First-principles data

| Compound | Space group | Method | Result |
|---|---|---|---|
| Ir10CoNi | I4/mmm | DFT-PBEsol | minimum optical phonon frequency ω_min at the Γ point (imaginary modes negative) 81.36 cm-1 |
| Cu2HgGeTe2SSe | No. 8 | hybrid DFT (HSE06) | V/N 25 Å3/atom |